DFT results

CaYZn₄ (#71) | r²SCAN | color coordinate L* 85 | a* -4 | CIELAB b* 13 | C* 13
BaCa₂Zn (#99) | r²SCAN | color coordinate L* 84 | a* -2 | CIELAB b* 14 | C* 14
Ti2Ta2Pt (I4/mmm) | r²SCAN | color coordinate L* 82 | a* 1 | CIELAB b* 7 | C* 8
Ca₂PtIn₈ (#123) | r²SCAN | color coordinate L* 89 | a* 0.00 | CIELAB b* 2 | C* 2